Calculated properties

At the ωB97M-V/C-PCM//B3LYP-D4 level, the aqueous-phase attack of the H2F3⁻ ion that cleaves the Si–N bond of Si(NH2)2(OH)-NH2 (a cluster representing silicon nitride) (3 further explicit waters, etchant at 1 mol/L, an alternative to the lowest path found, associative path) (remark: this method missed its lab check; ωB97M-V's Si-N barriers are far below those from measured etch rates) shows a Δ‡G at 25 °C (greatest increase from the reactants or any preceding local minimum) of 30.0 kJ mol⁻¹.
At the LC-ωPBE-D3(BJ)/SMD//B3LYP-D4 level, the aqueous cleavage of the In-O bond of In(OH)2(H2O)-OZn(OH)(H2O)2 (a cluster model of an oxide of In, Ga, Zn or Sn, such as IGZO or ITO) by oxalic acid (3 further explicit waters, etchant at 1 mol/L, a path on which the metal first binds the new group) (remark: this method missed its lab check; the metal has fewer neighbors than in many solids, so may react far more easily than its film; the metal may hold too few waters; ωB97M-V's barriers on metals are below measured ones; forms with a further bridge, which can be much lower, were left out) shows a Δ‡G at 25 °C (greatest increase from the reactants or any preceding local minimum) of 47.0 kJ mol⁻¹ and a log10 of the pseudo-first-order Eyring rate constant per bond in s⁻¹ at 25 °C and 1 mol/L etchant of 4.6.
According to LC-ωPBE-D3(BJ)/SMD//B3LYP-D4, water attack on cluster-modeled SiCN (SiF3-NHSi(CH3)3) with Si-N bond rupture in aqueous solution (3 further explicit waters, in pure water, associative path) (remark: this method missed its lab check; rough, as its top isn't a saddle; ωB97M-V's Si-N barriers are far below those from measured etch rates) has a Δ‡G at 25 °C (greatest increase from the reactants or any preceding local minimum) of 34.8 kJ mol⁻¹ and a log10 k (Eyring, per bond, k in s⁻¹, 25 °C, pure water) of 6.7.
According to PBE0-D3(BJ)/SMD//B3LYP-D4, the oxidation of the Si-Si linkage in Si(SiH3)3-SiH3 (a molecular model of silicon) in aqueous media with H2SO5 as the oxidant (3 further explicit waters, etchant at 1 mol/L, its parts already together, one-step oxidation) (remark: this method missed its lab check; another saddle is lower in this method) has a Δ‡G at 25 °C (greatest increase from the reactants or any preceding local minimum) of 119.2 kJ mol⁻¹ and a log10(k_Eyring/s⁻¹) per bond at 25 °C with 1 mol/L pre-associated etchant of -8.1.
At the ωB97M-V/C-PCM//B3LYP-D4 level, the aqueous cleavage of the Si-Si bond of SiF3-SiH2PH2 (a cluster model of phosphorus-doped silicon) by HF (3 further explicit waters, etchant at 1 mol/L, an alternative to the lowest path found, associative path) (remark: this method missed its lab check) shows a Δ‡G at 25 °C (greatest increase from the reactants or any preceding local minimum) of 123.9 kJ mol⁻¹.
At the ωB97M-V/SMD//B3LYP-D4 level, Si–O bond cleavage in the silicon oxynitride cluster model Si(NH2)3-OSiH3 by H2F3⁻ in aqueous solution (3 further explicit waters, etchant at 1 mol/L, an alternative to the lowest path found, associative path) (remark: this method missed its lab check) shows a Δ‡G at 25 °C (greatest increase from the reactants or any preceding local minimum) of 86.4 kJ mol⁻¹.
At the ωB97M-V/C-PCM//B3LYP-D4 level, the aqueous oxidation of the Si-Si bond of SiH(OSiH3)2-SiH3 (a cluster model of silicon's native oxide) by ClO⁻ (3 further explicit waters, etchant at 1 mol/L, multistep oxidation) (remark: this method missed its lab check; only the oxidant's O transfer was searched, and its Cl transfer may be much faster) shows a Δ‡G at 25 °C (greatest increase from the reactants or any preceding local minimum) of 33.0 kJ mol⁻¹ and a log10 of the pseudo-first-order Eyring rate constant per bond in s⁻¹ at 25 °C and 1 mol/L etchant of 7.0.
According to ωB97M-V/SMD//B3LYP-D4, Si–N bond scission by N(CH3)4⁺/OH⁻ in water for the Si(NHSiH3)(NH2)2-NH2 cluster model of silicon nitride (3 further explicit waters, etchant at 1 mol/L, its parts already together, associative path) (remark: this method missed its lab check; ωB97M-V's Si-N barriers are far below those from measured etch rates) has a Δ‡G at 25 °C (greatest increase from the reactants or any preceding local minimum) of 67.8 kJ mol⁻¹ and a log10(k_Eyring/s⁻¹) per bond at 25 °C with 1 mol/L pre-associated etchant of 0.9.